First-principles data

Q: What does r²SCAN give for copper magnesium aluminum sulfide (Cu₂₄MgAl₇S₃₂) (space group Cmm2)?
A: The net spin moment is 0.00 μ_B/atom.

Task: estimate the r²SCAN result for calcium lanthanum silver oxide (CaLaAg₂O₄) (space group P4/mmm).
Answer: net spin moment 0.00 μ_B/atom

Task: estimate the r2SCAN+D4 result for W2MoB3 (space group Cmcm).
Answer: net spin moment 0.00 μ_B/atom

Q: What does r²SCAN give for LiCaN (space group Pca21)?
A: The net spin moment is 0.00 μ_B/atom.

Q: What does GGA-PBEsol give for Sc9CO8 (space group I4/mmm)?
A: The net spin moment is 0.00 μ_B/atom.

Q: What does r²SCAN give for aluminium monoxycarbide (space group Pmc2₁)?
A: The net spin moment is 0.00 μ_B/atom.

Q: What does r²SCAN give for BeGeO3 (space group Aem2)?
A: The net spin moment is 0.00 μ_B/atom.

Task: estimate the r²SCAN result for Cu₃TaSe₂S₂ (space group Cmm2).
Answer: net spin moment 0.00 μ_B/atom

Q: What does r2SCANh give for ordered AlAs₀.₅P₀.₅ (space group P4̄m2)?
A: The net spin moment is 0.00 μ_B/atom.

Task: estimate the r²SCAN result for cobalt osmium germanide (Co₂OsGe₄) (space group I4₁/a).
Answer: net spin moment 0.00 μ_B/atom

Task: estimate the r2SCAN+U result for Sr₂Cu(PO₄)₂ (space group C2/m).
Answer: net spin moment 0.00 μ_B/atom

Q: What does r²SCAN give for K2Na2LiIn5O10 (space group R-3m)?
A: The net spin moment is 0.00 μ_B/atom.

Task: estimate the r²SCAN result for Cu2AgSnP7 (space group P21/m).
Answer: net spin moment 0.00 μ_B/atom

Q: What does r²SCAN give for Sc2ON (space group P4/nmm)?
A: The net spin moment is 0.00 μ_B/atom.

Task: estimate the r²SCAN result for TlBaYSi₃O₉ (space group P1̄).
Answer: net spin moment 0.00 μ_B/atom

Q: What does r²SCAN give for strontium platinum antimonide (SrPtSb) (space group P6̄m2)?
A: The net spin moment is 0.00 μ_B/atom.